First-principles data

HSE06 predicts that a Sc_Al-Si_Al pair in 2H-AlN (charge 0, spin 1/2, about C1 symmetry, nucleus: Al with 4 N at 1.90 to 1.94 Å, 2.94 Å from the atom with the most spin) (remark: the isotropic part lacks core polarization) has an isotropic hyperfine parameter a for ²⁷Al of 35.4 MHz and a b(²⁷Al) = (A∥ − A_iso)/2 of 11.4 MHz.
PBEsol on HSE06 geometries gives a Ca_Al-Zr_Al pair in sapphire (Al2O3) (charge +2, spin 1, about C1 symmetry, nucleus: Al with 6 O at 1.79 to 2.16 Å, 2.16 Å from the atom with the most spin) (remark: the isotropic part lacks core polarization) an isotropic hyperfine parameter a for ²⁷Al of -7.21 MHz and a b(²⁷Al) = (A∥ − A_iso)/2 of 0.07 MHz.